Formula, Symmetry, Functional, Result
Pd5Ba2Sb, I4mm, r2SCAN meta-GGA, colour CIELAB (L*) 73; colour CIELAB (a*) 0.00; colour CIELAB (b*) 7; colour CIELAB (C*) 7
CeCaH5, I4_1md, r2SCAN meta-GGA, states at the Fermi level 0.15 per eV per atom